Computed values

harmonic transition-state theory on optB88-vdW//rev-vdW-DF2 predicts that the reaction Ti(CH3CH(CH3)O)2* + H* → Ti(CH3CH(CH3)O)* + CH3CH(CH3)OH* on N/Ti-terminated TiN(100) (remark: the same calculation in rev-vdW-DF2 missed its lab check on barriers) has a lg(k_f/s⁻¹) at 200 °C, site-normalised, unit coverages of -14.1, a lg(k_f/s⁻¹) at 300 °C, site-normalised, unit coverages of -9.2, a lg(k_f/s⁻¹) at 400 °C, site-normalised, unit coverages of -5.9 and a base-10 logarithm of the per-site reverse rate constant in s⁻¹ at 300 °C and unit coverages of 10.9. ωB97M-V//ωB97X-D3(BJ) gives the gas-phase dissociative electron attachment e⁻ + V(NH2)4 → V(NH2)3 + NH2⁻ (remark: not checked against measurements) a thermochemical threshold at 0 K of 2.49 eV. r2SCAN+rVV10 gives H2 on hydroxylated m-HfO2 (-111) with 2.3 on-top OH, 2.3 bridging OH and 2.3 co-adsorbed H2O molecules per nm² (not dissociated, surface concentration 0.76E14 cm-2) a Bader net charge on the adsorbed molecule or its fragments of 0.01 e and a VL shift upon adsorption of -0.07 eV. r2SCAN+rVV10 predicts that Ru(0001) slab, initially bare, with O surface coverage of 5.3 atoms per square nanometre (lateral cell area of 0.76 nm²) (remark: from a provisional projection) has a mean O-Ru ICOHP (added O bonded to 3 Ru, in an hcp hollow) of -3.52 eV and a mean O-Ru bond order ICOBI (added O bonded to 3 Ru, in an hcp hollow) of 0.47.